Calculated properties

Crystal & Case & Method & Remark & Change in the ferromagnetic slab's spin moment on coating [μB per molecule] \\
\hline
(0001) face of bare cobalt & ordered monolayer of the thiol C11H24S (R-SH → RS* + ½ H2, R = undecyl), 4.76 molecules per square nanometre, with 1 in the computational cell & BEEF-vdW on rev-vdW-DF2 geometries & not checked against measurements; uncertain by about 0.2 μB & -0.5 \\